DFT results

rhombohedral Zr₂ZnN(11-20) (No. 166), 4.9 Å film by DFT (PBEsol) → DOS near E_F (about ±0.2 eV) 0.644 states/eV per atom
tetragonal Ti₂Fe₂IrRhAl₂ (No. 115), neutral vacant Ir site (VIr), 32-atom cell, from the pure elements by TPSS → energy of formation 3.9 eV
Fe, (0001) film, about 8 Å thick, with Ag for the outermost Fe by DFT (PBEsol) (remark: doubtful) → average nearest-neighbor distance ⟨d_NN⟩ 2.359 Å
orthorhombic ordered Sn₀.₁Ge₀.₂Si₀.₇ (No. 44), Ga atom occupying a Si lattice site (GaSi) (site 4 of 7), 1 in 35 by optB86b-vdW → theoretical ε(lowest unoccupied) − ε(highest occupied) 0.000 eV
tetragonal La₅YAg₄(110) (No. 123), 10.6 Å film by SevenNet-0 (machine-learned potential) → surface energy 0.5 J/m²
Ta2Ti5WMo4 (I4/mmm) by MACE-MPA-0 (machine-learned potential) (remark: doubtful: the cell and its end members may not have kept one structure) → enthalpy of mixing ΔH_mix from the P4/mmm end members TaW₃Mo₂ and TaTi₃Mo₂ 17.54 meV per atom
cubic Pd₃In (No. 221) by HSE06 hybrid DFT → DOS near E_F (about ±0.4 eV) 0.469 states/eV per atom
CdHgZn2Se4 (Pmm2), neutral Zn vacancy, 32-atom cell, from the pure elements by r2SCAN meta-GGA → energy of formation 3.5 eV
beta-plumbic oxide, S atom occupying an O lattice site (SO), 1 in 16 by LAK (remark: doubtful: it includes the strain energy of another functional's geometry) → substitution energy 2.5 eV
monoclinic Zn₃SSe₂ (No. 9), I atom occupying a S lattice site (IS), 1 in 6 by TM (remark: doubtful: it includes the strain energy of another functional's geometry) → substitution energy 2.5 eV
TaNiCu (P-6m2), (11-20) surface, 4.1 Å film by r2SCAN meta-GGA → DOS near E_F (about ±0.2 eV) 0.932 states/eV per atom
rhombohedral Zr₃Ir₄ (No. 148), Pd atom occupying an Ir lattice site (PdIr) (14-fold site), 1 in 16 by PET-OMAD-S (machine-learned potential) → substitution energy -0.5 eV
monoclinic BaCoSeSO₈ (No. 8) by r2SCAN meta-GGA → R at 589 nm 8.396 %, real part of the complex refractive index at 589 nm 1.816, 589 nm extinction coefficient 0.001, real part of the complex refractive index at 193 nm 2.019, 193 nm extinction coefficient 0.452
Mg3Zn4S5Se2 (R3m), neutral Cu interstitial, 42-atom cell, from the pure elements by r2SCAN meta-GGA → energy of formation 3.1 eV
orthorhombic PtAu₃(110) (No. 47), 11.6 Å film by TM → theoretical E_gap 0.0 eV
NbRh (P2/m), Hf substituting for Nb (site 1 of 2), 1 in 12 by DFT (PBEsol) → substitution energy -0.6 eV
tetragonal TaNbCrFe (No. 99) by r2SCAN meta-GGA → DOS near E_F (about ±0.2 eV) 0.683 states/eV per atom, average Fermi velocity 3.939 10⁵ m/s, spin polarization ratio near the Fermi energy 4.60 %, maximum spin magnetic moment on a single atom 1.659 μB
tetragonal MgIrGe(100) (No. 129), 8.2 Å film by HSE12 (remark: doubtful: it includes the strain energy of another functional's geometry) → surface energy 1.4 J/m²
tetragonal Ti₂NbAl₉ (No. 139), vanadium atom occupying a Ti lattice site, 1 in 8 by r2SCAN meta-GGA → substitution energy 0.5 eV
monoclinic Co₄Pd₂PtMn₂ (No. 12) by SevenNet-l3i5 (machine-learned potential) → polycrystalline shear modulus in the Voigt-Reuss-Hill approximation 52.56 GPa, E_Hill 141.9 GPa, maximum phonon frequency at Γ (simulation cell) 283.9 1/cm, Poisson's ratio ν_H in the Hill approximation 0.350, longitudinal sound velocity v_l (polycrystalline) 4.636 km s⁻¹, polycrystalline transverse sound velocity 2.228 km s⁻¹
Ga2Te3Se2 (C2/m) by r2SCAN+D3(BJ) → average electron effective mass 0.37 m₀
monoclinic In₂Ga₂P₃As (No. 8), Si atom occupying an In lattice site (SiIn) (next to 1 As and 3 P), 25% Si by HSE06 hybrid DFT → theoretical largest eigenvalue gap in the neighborhood of the Fermi level 1.293 eV, theoretical ε(lowest unoccupied) − ε(highest occupied) 0.000 eV
HfSn₂S₃Se₃, Pb atom occupying a Sn lattice site (PbSn) (next to 4 S and 2 Se) in a sheet, 25% Pb by HISS → theoretical largest eigenvalue gap in the neighborhood of the Fermi level 1.189 eV, theoretical ε(lowest unoccupied) − ε(highest occupied) 1.189 eV
hexagonal ScNi₆P₄ (No. 187) by DFT (PBEsol) → DOS near E_F (about ±0.4 eV) 0.523 states/eV per atom